HISS gives antisite zinc on the indium sublattice in monoclinic InGaZnO4 (P2/m) (cations ordered, In site, first shell of 6 O with mean distance 2.19 Å, m_tot = 1 μB at q = 0 and 0 μB at q = -1, metastable (not lowest-energy) state at q = -1) (remark: such values missed their lab check) a Franck–Condon shift dFC in charge state 0, from the geometry of charge state -1 of 0.92 eV, a dimensionless Huang–Rhys coupling constant S for the defect relaxing in charge state 0 from its charge -1 geometry of 33, an accepting-mode phonon energy ħΩ for charge state 0, along the 0/-1 configuration coordinate of 23 meV, a Franck–Condon shift dFC in charge state -1, from the geometry of charge state 0 of 1.43 eV, a dimensionless Huang–Rhys coupling constant S for the defect relaxing in charge state -1 from its charge 0 geometry of 47 and an accepting-mode phonon energy ħΩ for charge state -1, along the 0/-1 configuration coordinate of 27 meV.